Simulation summary

When TiAu4 (space group Pnma) is calculated with DFT (r2SCAN), the formation energy is -0.3 eV/atom. When cubic Mg3N2 (space group Ia-3, cubic) is calculated with DFT (r2SCAN), the formation energy is -0.9 eV/atom. Experimentally, it has a formation enthalpy of -115.1 kcal/mol. When triclinic Y2SbO5 (space group P-1, triclinic) is calculated with r²SCAN+rVV10, the density is 5.83 g/cm³, the energy above competing phases is 49 meV/atom and the cohesive energy is 6.31 eV/atom. When hexagonal BaNi2SiO6 (space group P-6c2, hexagonal) is calculated with r²SCAN+U, the volume is 12 Å³/atom. When monoclinic Cu2IrO5 (space group C2/c, monoclinic) is calculated with DFT (r2SCAN), the largest atomic moment is 0.57 μB, the magnetisation is 0.09 T, the size of the spin polarisation at Fermi level is 24 % and the lead of parallel spins over the best other order is -27 meV per magnetic atom. We ran r²SCAN+rVV10 on Zr3Se5 (space group Fddd) and found that its formation energy is -1.6 eV/atom. We ran DFT (r2SCAN) on tetragonal Au5BO4 (space group P-42m, tetragonal) and found that its net magnetic moment is 0.0 μB/atom. We ran DFT (r2SCAN) on NaTaWN4 (space group Pm) and found that its volume is 13 Å³/atom. We ran r²SCAN+rVV10 on monoclinic InVTe3 (space group P21/m, monoclinic) (remark: the magnetic order is undecided) and found that its net magnetic moment is 0.5 μB/atom. We ran DFT (r2SCAN) on orthorhombic FrRbRaSrBi2 (space group Pmc21, orthorhombic) and found that its density is 5.83 g/cm³ and its energy above competing phases is 12 meV/atom. When tetragonal GdY3RuI5 (space group P42/nnm, tetragonal) is calculated with hybrid DFT (HSE06), the calculated band gap is 0.5 eV. When a (011)-oriented orthorhombic HfFe2Si2 surface (space group Pbcm, orthorhombic) is calculated with DFT (r2SCAN), the surface energy is 1.9 J/m2. When monoclinic Zn3AlCrN4 (space group P2/m, monoclinic) is calculated with DFT (r2SCAN), the density is 5.71 g/cm³, the energy above competing phases is 97 meV/atom and the cohesive energy is 3.90 eV/atom. When a (001)-oriented orthorhombic MnGaSi surface (space group Pnma, orthorhombic) (NSP calculation) is calculated with DFT (r2SCAN), the surface energy is 1.9 J/m2. We ran r²SCAN+rVV10 on orthorhombic BaCuCl4 (space group Cmc21, orthorhombic) and found that its volume is 24 Å³/atom. When tetragonal Ni2VO4 (space group I41/amd, tetragonal) (double counting: following, bands: pbesol, kelvin: 600) is calculated with PBEsol+DMFT at 600 K, paramagnetic, the gap of the paramagnet by DMFT is 0.0 eV, the paramagnet's largest lasting local moment along one axis by DMFT is 1.86 μB and the largest instantaneous local moment along one axis by DMFT is 1.90 μB.